First-principles data

Formula & Space group & Method & 400–700 nm absorption cross section per volume of a sphere in water in the small-particle limit [μm²/μm³] & 700–1350 nm absorption cross section per volume of a sphere in water in the small-particle limit [μm²/μm³] \\
\hline
Bi4Te3 & No. 166 & r2SCAN+rVV10 & 6.4 & 2.0 \\
Zn2Pt2Sr & No. 139 & r²SCAN & 17 & 8.6 \\
BaSrRhAs & Amm2 & r2SCAN+rVV10 & 17 & 2.5 \\
Sm2Rh3Ge & R-3m & r²SCAN & 14 & 3.9 \\
Ce2Li2Ge3 & No. 63 & r²SCAN & 12 & 4.9 \\
Zn3Ag2Pd & No. 65 & r²SCAN & 37 & 0.62 \\
Ca2NiSi & Amm2 & r²SCAN & 23 & 5.7 \\
AlFe2Zr2 & No. 65 & r²SCAN & 13 & 4.3 \\
In4IrS & No. 74 & r²SCAN & 14 & 7.1 \\
VIrPtZn & P4mm & r²SCAN & 11 & 3.3 \\
AlTaMn2 & No. 225 & r²SCAN & 13 & 5.8 \\
ZrPtZn2 & F-43m & r²SCAN & 13 & 2.9 \\